crystal, space group, theory, result
SnGe2SiO8, P3, LAK, calculated smallest direct gap 3.660 eV
NiCu9, "P-6m2, No. 187", DFT (r2SCAN), volume 11.4 Å³/atom